Computed values

| Formula | Case | Functional | Remark | Result |
|---|---|---|---|---|
| adsorbate-free Cu (111) facet | Br atom (bonded to 3 Cu of the surface; one of 2 alike) of reacted SnBr4 (split into Br2Sn (on Cu) and 2 × Br (on Cu)), coverage = 1.14/nm2 | PBEsol ΔSCF on r2SCAN+rVV10 geometries | not checked against measurements; other products may be lower | Br 3d5/2 binding energy shift relative to Br bonded to Sn in gas-phase SnBr4 (work function of the adsorbate-free surface added) -2.53 eV |
| dried a-SiO2 with strained, exposed Si atoms and 1.4 free OH groups per nm² | Br atom (in Br3Hf; bonded to Hf, and to Si of the surface) of reacted HfBr4 (split into Br3Hf (on O and Si) and Br (on Si)), coverage = 0.69/nm2 | PBEsol ΔSCF on r2SCAN+rVV10 geometries | not checked against measurements; one small patch, and a learned potential made the glass; the surface is metastable, as it has a lower form; other products may be lower | Br 3d5/2 binding energy shift relative to Br bonded to Hf in gas-phase HfBr4 -0.33 eV |
| adsorbate-free Co (0001) facet | Br atom (bonded to 3 Co of the surface) of reacted HBr (split into Br (on Co) and H (on Co)), coverage = 1.19/nm2 | r2SCAN ΔSCF on r2SCAN+rVV10 geometries | not checked against measurements; other products may be lower | Br 3d5/2 binding energy shift relative to Br bonded to H in gas-phase HBr (work function of the adsorbate-free surface added) -3.32 eV; Br 3d5/2 XPS shift due to initial-state effects, relative to H-bound Br in HBr vapor, after adding the work function of the surface without adsorbate 0.65 eV; Br 3d5/2 BE shift due to final-state effects, referenced to Br bound to H in HBr vapor (WF of the adsorbate-free surface added to the BE) -3.97 eV |
| hydroxylated monoclinic ZrO2(-111) surface (4.5 bridging OH/nm²) | Br atom (bonded to Zr of the surface; accepting 2 H bonds from O) of reacted HBr (split into Br (on Zr) and H (on O)), coverage = 0.75/nm2 | HSE06 ΔSCF on r2SCAN+rVV10 geometries | not checked against measurements; other products may be lower | Br 3d5/2 binding energy shift relative to Br bonded to H in gas-phase HBr -4.13 eV |
| amorphous Al2O3 with 7.2 OH per nm² | Br atom (bonded to Ti; accepting an H bond from O; one of 2 alike) of intact adsorbed TiBr4, coverage 0.90 per nm² | r2SCAN ΔSCF on r2SCAN+rVV10 geometries | not checked against measurements; one small patch, and a learned potential made the glass; the surface is metastable, as it has a lower form; partly dissociated, with a bond stretched by over 18%; a bond of the surface opens | Br 3d5/2 binding energy shift relative to Br bonded to Ti in gas-phase TiBr4 -2.47 eV; initial-state component of the Br 3d5/2 binding energy shift with respect to Br bound to Ti in gaseous TiBr4 -1.57 eV; final-state component ΔE_final of the Br 3d5/2 shift from Br bonded to Ti in TiBr4 gas -0.90 eV |
| monoclinic HfO2(-111) hydroxylated to 2.3 bridged and 2.3 terminal OH groups/nm² | Br atom (in Br2Hf; bonded to Hf) of the adsorbed product of the step O-H* + O-HfBr3* → (O)2HfBr2* + HBr (earlier: HfBr4 binds at O-H and loses Br as HBr), coverage = 0.76/nm2 | HSE06 ΔSCF on r2SCAN+rVV10 geometries | not checked against measurements; the product may have lower forms | Br 3d5/2 binding energy shift relative to Br bonded to Hf in gas-phase HfBr4 -2.28 eV |
| clean, distorted cubic TaN(100) surface | Br atom (bonded to Ta of the surface) of reacted HBr (split into Br (on Ta) and H (on Ta)), coverage = 0.65/nm2 | PBEsol ΔSCF on r2SCAN+rVV10 geometries | not checked against measurements; the thin slab distorts; the surface is metastable, as it has a lower form; the slab is probably too thin, so it may be 0.4 eV off; other products may be lower | Br 3d5/2 binding energy shift relative to Br bonded to H in gas-phase HBr (work function of the adsorbate-free surface added) -5.11 eV |
| Ru(0001) with 1 ML of H in fcc sites | Br atom (bonded to 3 Ru of the surface) of adsorbed atomic Br, coverage = 0.99/nm2 | RPBE ΔSCF on r2SCAN+rVV10 geometries | not checked against measurements; a bond of the surface opens | Br 3d5/2 binding energy shift relative to Br bonded to H in gas-phase HBr (work function of the adsorbate-free surface added) -3.47 eV |